Computed values

Q: What does PBEsol give for Ca2NSbSr [P4/mmm] (remark: doubtful: the cell and its end members may not have kept one structure)?
A: The ΔE_mix vs. Pm-3m Ca3NSb and Pm-3m Sr3NSb is 18.25 meV/atom.